Formula; Space group; Case; Theory; Surface energy γ [J/m^2]
Co-Cu compound CoCu; #12; (100) face, 4.1 Å thick layer; EAM (force field); 1.71
W₃Ge₂Si₄(010); #42; 13.8 Å thick layer; PBEsol; 2.19